Calculated properties

According to r2SCAN+rVV10, a neutral S atom on N's site in GaN(0001̄) with adsorbed H (H on three top atoms in four, 1.05 nm² cell) (remark: this method missed its lab check; includes a rearrangement of the surface; its electronic state is in doubt; other bonds change too; the polar slab has an unscreened field) has a covered-site surface segregation energy relative to the fifth atomic layer (negative if favorable) of -1.66 eV.